Calculated properties

Compound	Symmetry	Theory	Result
TiZrSn2S8	C2/m	DFT-PBEsol	mean distance from Sn to its 6 nearest neighbours 2.573 Å; mean distance from Zr to its 6 nearest neighbours 2.558 Å
SnHf3Se3S5	Cm, no. 8	PBE+D3(BJ)	mean distance from Sn to its 6 nearest neighbours 2.614 Å; mean distance from Hf to its 6 nearest neighbours 2.605 Å
Sn2GeSiO8	P-1	DFT-PBEsol	mean distance from Sn to its 6 nearest neighbours 2.050 Å
WSnO5	Pm, no. 6	DFT (r2SCAN)	mean distance from Sn to its 6 nearest neighbours 2.066 Å
SnSiO4	P21/c	DFT-PBEsol	mean distance from Sn to its 6 nearest neighbours 2.048 Å
SnGeTi2O8	Pmmm	DFT-PBEsol	mean distance from Sn to its 6 nearest neighbours 2.027 Å
CdPbSn2SeTe3	Pmmm, no. 47	DFT-PBEsol	mean distance from Sn to its 6 nearest neighbours 3.082 Å
SnHfGe2O8	P2/m, no. 10	DFT-PBEsol	mean distance from Sn to its 6 nearest neighbours 2.050 Å; mean distance from Ge to its 6 nearest neighbours 1.929 Å
SnGeSi2O8	Imm2	DFT-PBEsol	mean distance from Sn to its 6 nearest neighbours 2.008 Å
SnGeSc4Te8	C222	DFT-PBE	mean distance from Sn to its 6 nearest neighbours 3.076 Å
Sb4Sn7Ge	P2, no. 3	DFT-PBEsol	mean distance from Sn to its 6 nearest neighbours 3.055 Å; mean distance from Ge to its 6 nearest neighbours 2.949 Å
Sn2HfGeO8	P2/m, no. 10	DFT-PBEsol	mean distance from Sn to its 6 nearest neighbours 2.064 Å
Zn2HfSnO6	Cm	DFT-PBE	mean distance from Sn to its 6 nearest neighbours 2.124 Å; mean distance from Hf to its 6 nearest neighbours 2.124 Å
SnHfO4	C2/m, no. 12	DFT-PBEsol	mean distance from Sn to its 6 nearest neighbours 2.069 Å